{"compound": "Hg4InGa7O16", "space_group": "Pmc21", "method": "HSE06 with spin-orbit coupling where it matters, over all directions", "electron effective mass [electron masses]": 0.38}